Computed values

crystal; symmetry; theory; work function [eV]
Mn6RhPt (112); P4/mmm, #123; r2SCAN meta-GGA; 4.57